r2SCAN+rVV10 shifted to the HSE06 gap run on FrK2Ag3Sb2 [R-3m] finished: calculated absorption edge offset above Eg = 0.07 eV, direct absorption onset at α = 10 μm⁻¹ = 2.13 eV, direct optical absorption coefficient α at λ = 589 nm = 8.0 per μm, η_max of an ideal 0.5 μm thick solar cell (direct transitions only) = 28.4 %
r2SCAN+rVV10 shifted to the HSE06 gap run on Er3HoTl4S8 [R-3m, rhombohedral] (remark: 4f levels left out) finished: calculated absorption edge offset above Eg = 1.41 eV, direct absorption onset at α = 10 μm⁻¹ = 3.73 eV, direct optical absorption coefficient α at λ = 589 nm = 0.00 per μm, η_max of an ideal 0.5 μm thick solar cell (direct transitions only) = 1.1 %
r2SCAN+rVV10 shifted to the HSE06 gap run on EuTlBr3 [Cmcm, orthorhombic] finished: calculated absorption edge offset above Eg = 0.14 eV, direct absorption onset at α = 10 μm⁻¹ = 3.37 eV, direct optical absorption coefficient α at λ = 589 nm = 0.00 per μm, η_max of an ideal 0.5 μm thick solar cell (direct transitions only) = 7.3 %
r2SCAN+rVV10 shifted to the HSE06 gap run on InZnCsAs2 [C2/m, monoclinic] finished: calculated absorption edge offset above Eg = 0.14 eV, direct absorption onset at α = 10 μm⁻¹ = 2.33 eV, direct optical absorption coefficient α at λ = 589 nm = 7.2 per μm, η_max of an ideal 0.5 μm thick solar cell (direct transitions only) = 28.3 %
r2SCAN+rVV10 shifted to the HSE06 gap run on AuCsBr6 [P-1, triclinic] finished: calculated absorption edge offset above Eg = 0.30 eV, direct absorption onset at α = 10 μm⁻¹ = 2.60 eV, direct optical absorption coefficient α at λ = 589 nm = 0.00 per μm, η_max of an ideal 0.5 μm thick solar cell (direct transitions only) = 12.7 %
r2SCAN+rVV10 shifted to the HSE06 gap run on BaSiAs2 [I-42d] finished: calculated absorption edge offset above Eg = 0.98 eV, direct absorption onset at α = 10 μm⁻¹ = 2.64 eV, direct optical absorption coefficient α at λ = 589 nm = 1.2 per μm, η_max of an ideal 0.5 μm thick solar cell (direct transitions only) = 13.2 %
r2SCAN shifted to the HSE06 gap+SOC run on PbFrAs [R3m, rhombohedral] finished: calculated absorption edge offset above Eg = 0.08 eV, direct absorption onset at α = 10 μm⁻¹ = 1.37 eV, direct optical absorption coefficient α at λ = 589 nm = 23 per μm, η_max of an ideal 0.5 μm thick solar cell (direct transitions only) = 11.3 %
r2SCAN+rVV10 shifted to the HSE06 gap run on SnPbCa2Te4 [P4/mmm, tetragonal] finished: calculated absorption edge offset above Eg = 0.16 eV, direct absorption onset at α = 10 μm⁻¹ = 1.31 eV, direct optical absorption coefficient α at λ = 589 nm = 70 per μm, η_max of an ideal 0.5 μm thick solar cell (direct transitions only) = 22.5 %